ordered Al0.5In0.5As0.25Sb0.75 (space group C2, monoclinic) by CAM-B3LYP+SOC → alloy formation enthalpy from the I-42m parent compounds In4AsSb3 and Al4AsSb3 2.706 meV atom⁻¹